DFT results

compound	symmetry	theory	cell volume per atom [Å³ per atom]
K2InAsI6	R3	r2SCAN	43